Calculated properties

We ran r2SCAN on a Zn atom (bonded to 4 O and 1 H; to 5 O without the defect; 1.84 Å from the defect) at interstitial H (charge -1; as H on metal; nearest metals Ga at 1.7 Å, Zn at 1.8 Å, Ga at 2.8 Å, Ga at 3.0 Å and Ga at 3.1 Å) in amorphous In-Ga-Zn oxide (In:Ga:Zn = 1:4:1) (remark: such values missed their lab check; a learned potential made the glass; usually not the lowest form at this charge) and found that its QCC C_Q for Zn-67 is -26.7 MHz and its η_Q is 0.77.

We ran LAK on r2SCAN geometries on a Zn atom (bonded to 4 O; 2.69 Å from the defect) at interstitial H (charge -1; as a hydroxyl; nearest metals Ga at 2.3 Å, Zn at 2.6 Å, Zn at 2.7 Å, Ga at 2.7 Å and Ga at 3.4 Å) in gallium zinc oxide (amorphous, 1 Ga per 5 Zn) (remark: such values missed their lab check; a learned potential made the glass; metals trap two of the electrons, and in HSE06 such forms are almost never as stable as charge +1; the sign means little, as η is near 1) and found that its QCC C_Q for Zn-67 is 23.8 MHz.